First-principles data

| crystal | symmetry | functional | result |
|---|---|---|---|
| C$_{4}$H$_{14}$N$_{2}$O$_{6}$P$_{2}$Zn$_{2}$ | #14 | r2SCAN+rVV10 | mean Bader effective charge Q$_{B}$ of N -1.16 e; mean Bader effective charge Q$_{B}$ of H 0.05 e; mean Bader effective charge Q$_{B}$ of Zn 1.34 e; mean Bader effective charge Q$_{B}$ of C 0.17 e; mean Bader effective charge Q$_{B}$ of P 3.68 e; mean Bader effective charge Q$_{B}$ of O -1.52 e |
| C$_{10}$H$_{10}$N$_{6}$O | #15 | r2SCAN+rVV10 | mean Bader effective charge Q$_{B}$ of C 0.49 e; mean Bader effective charge Q$_{B}$ of H 0.24 e; mean Bader effective charge Q$_{B}$ of O -1.27 e; mean Bader effective charge Q$_{B}$ of N -0.99 e |
| yttrium copper nitride (Y$_{2}$CuN) | #63 | r2SCAN | mean Bader effective charge Q$_{B}$ of Y 1.65 e; mean Bader effective charge Q$_{B}$ of Cu -1.30 e; mean Bader effective charge Q$_{B}$ of N -2.01 e |
| Fe2Co3Zn | Cmmm | r2SCAN | mean Bader effective charge Q$_{B}$ of Fe 0.28 e; mean Bader effective charge Q$_{B}$ of Co -0.21 e; mean Bader effective charge Q$_{B}$ of Zn 0.07 e |
| ice XI (H$_{2}$O) | - | r2SCAN+rVV10 | mean Bader effective charge Q$_{B}$ of H 0.64 e; mean Bader effective charge Q$_{B}$ of O -1.28 e |
| Zr-Pd-Zn compound Zr$_{5}$Pd$_{4}$Zn | #123 | r2SCAN | mean Bader effective charge Q$_{B}$ of Zr 1.41 e; mean Bader effective charge Q$_{B}$ of Pd -1.51 e; mean Bader effective charge Q$_{B}$ of Zn -1.00 e |
| Rh-Cu-Zn compound Rh$_{6}$CuZn | #12 | r2SCAN | mean Bader effective charge Q$_{B}$ of Rh -0.12 e; mean Bader effective charge Q$_{B}$ of Cu 0.23 e; mean Bader effective charge Q$_{B}$ of Zn 0.50 e |
| K2NaMnO4 | Fddd | r2SCAN+U | mean Bader effective charge Q$_{B}$ of K 0.85 e; mean Bader effective charge Q$_{B}$ of Na 0.88 e; mean Bader effective charge Q$_{B}$ of Mn 1.92 e; mean Bader effective charge Q$_{B}$ of O -1.13 e |
| C8H16Br4S2Te | P21/c | r2SCAN+rVV10 | mean Bader effective charge Q$_{B}$ of C -0.05 e; mean Bader effective charge Q$_{B}$ of H 0.06 e; mean Bader effective charge Q$_{B}$ of Te 1.34 e; mean Bader effective charge Q$_{B}$ of S 0.02 e; mean Bader effective charge Q$_{B}$ of Br -0.48 e |
| Nb-Mn-Ru-Al compound NbMnRuAl | #216 | r2SCAN | mean Bader effective charge Q$_{B}$ of Nb 0.90 e; mean Bader effective charge Q$_{B}$ of Mn -0.02 e; mean Bader effective charge Q$_{B}$ of Ru -2.14 e; mean Bader effective charge Q$_{B}$ of Al 1.26 e |
| K3HgPb4 | Pmmn | r2SCAN | mean Bader effective charge Q$_{B}$ of K 0.76 e; mean Bader effective charge Q$_{B}$ of Hg -0.57 e; mean Bader effective charge Q$_{B}$ of Pb -0.43 e |
| Pd-Cu-Al compound Pd$_{3}$Cu$_{3}$Al$_{2}$ | #47 | r2SCAN | mean Bader effective charge Q$_{B}$ of Pd -1.04 e; mean Bader effective charge Q$_{B}$ of Cu -0.12 e; mean Bader effective charge Q$_{B}$ of Al 1.74 e |
| CdIBr$_{2}$ | #2 | r2SCAN+rVV10 | mean Bader effective charge Q$_{B}$ of Cd 1.08 e; mean Bader effective charge Q$_{B}$ of I 0.01 e; mean Bader effective charge Q$_{B}$ of Br -0.54 e |
| Fe-Co-Pd compound Fe$_{3}$CoPd$_{4}$ | #12 | r2SCAN | mean Bader effective charge Q$_{B}$ of Fe 0.61 e; mean Bader effective charge Q$_{B}$ of Co 0.30 e; mean Bader effective charge Q$_{B}$ of Pd -0.54 e |
| Pb2Zn2K3Rb | Pm | r2SCAN | mean Bader effective charge Q$_{B}$ of Rb 0.69 e; mean Bader effective charge Q$_{B}$ of K 0.73 e; mean Bader effective charge Q$_{B}$ of Zn -0.23 e; mean Bader effective charge Q$_{B}$ of Pb -1.21 e |
| Yb-Pt compound YbPt$_{3}$ | #221 | r2SCAN | mean Bader effective charge Q$_{B}$ of Yb 1.59 e; mean Bader effective charge Q$_{B}$ of Pt -0.53 e |
| Fe-Co compound Fe$_{7}$Co | #10 | r2SCAN | mean Bader effective charge Q$_{B}$ of Fe 0.03 e; mean Bader effective charge Q$_{B}$ of Co -0.20 e |
| Zn-Ga compound ZnGa$_{11}$ | #191 | r2SCAN | mean Bader effective charge Q$_{B}$ of Zn 0.10 e; mean Bader effective charge Q$_{B}$ of Ga -0.01 e |
| Sc-Zr-Al compound ScZrAl | #129 | r2SCAN | mean Bader effective charge Q$_{B}$ of Zr 0.47 e; mean Bader effective charge Q$_{B}$ of Al -1.25 e |
| Fe-Mn-Ga compound Fe$_{2}$MnGa | #139 | r2SCAN | mean Bader effective charge Q$_{B}$ of Fe 0.00 e; mean Bader effective charge Q$_{B}$ of Mn 0.30 e; mean Bader effective charge Q$_{B}$ of Ga -0.31 e |
| La2HgO4 | C2/m | r2SCAN | mean Bader effective charge Q$_{B}$ of La 2.14 e; mean Bader effective charge Q$_{B}$ of Hg 0.82 e; mean Bader effective charge Q$_{B}$ of O -1.28 e |
| Sr-Pd-Sn compound SrPdSn | #12 | r2SCAN | mean Bader effective charge Q$_{B}$ of Sr 1.38 e; mean Bader effective charge Q$_{B}$ of Pd -0.99 e; mean Bader effective charge Q$_{B}$ of Sn -0.39 e |
| Y3Rh2In4 | P-6 | r2SCAN | mean Bader effective charge Q$_{B}$ of Y 1.62 e; mean Bader effective charge Q$_{B}$ of Rh -1.55 e; mean Bader effective charge Q$_{B}$ of In -0.44 e |
| vanadium gold antimonide (V$_{6}$AuSb) | #200 | r2SCAN | mean Bader effective charge Q$_{B}$ of V 0.57 e; mean Bader effective charge Q$_{B}$ of Au -1.97 e; mean Bader effective charge Q$_{B}$ of Sb -1.43 e |
| alpha-Sb$_{2}$Te$_{3}$ | - | r2SCAN+rVV10 | mean Bader effective charge Q$_{B}$ of Sb 0.60 e; mean Bader effective charge Q$_{B}$ of Te -0.40 e |
| cesium strontium bismuth arsenide (Cs$_{2}$Sr$_{2}$BiAs) | #99 | r2SCAN+rVV10 | mean Bader effective charge Q$_{B}$ of Cs 0.68 e; mean Bader effective charge Q$_{B}$ of Sr 1.33 e; mean Bader effective charge Q$_{B}$ of Bi -1.97 e; mean Bader effective charge Q$_{B}$ of As -2.05 e |
| terbium iron carbide (Tb$_{2}$Fe$_{17}$C$_{3}$) | #166 | r2SCAN | mean Bader effective charge Q$_{B}$ of Tb 1.66 e; mean Bader effective charge Q$_{B}$ of Fe 0.05 e; mean Bader effective charge Q$_{B}$ of C -1.41 e |
| Bi3TeSe3 | P21/m | r2SCAN+rVV10 | mean Bader effective charge Q$_{B}$ of Bi 0.92 e; mean Bader effective charge Q$_{B}$ of Te -0.55 e; mean Bader effective charge Q$_{B}$ of Se -0.74 e |
| Pd-Zn compound Pd$_{5}$Zn$_{2}$ | #15 | r2SCAN | mean Bader effective charge Q$_{B}$ of Pd -0.21 e; mean Bader effective charge Q$_{B}$ of Zn 0.54 e |
| Ta6Fe5Ru | Cmmm | r2SCAN | mean Bader effective charge Q$_{B}$ of Ta 0.89 e; mean Bader effective charge Q$_{B}$ of Fe -0.76 e; mean Bader effective charge Q$_{B}$ of Ru -1.51 e |
| calcium nickel germanide (Ca$_{2}$Ni$_{2}$Ge$_{3}$) | #63 | r2SCAN | mean Bader effective charge Q$_{B}$ of Ca 1.34 e; mean Bader effective charge Q$_{B}$ of Ni -0.29 e; mean Bader effective charge Q$_{B}$ of Ge -0.70 e |
| Ta-Nb-Al compound Ta$_{6}$NbAl | #200 | r2SCAN | mean Bader effective charge Q$_{B}$ of Ta 0.02 e; mean Bader effective charge Q$_{B}$ of Nb -0.02 e; mean Bader effective charge Q$_{B}$ of Al -0.08 e |